stannite CuZn2InS4 in I-42m
functional: GGA-PBEsol
bulk modulus K: 78 GPa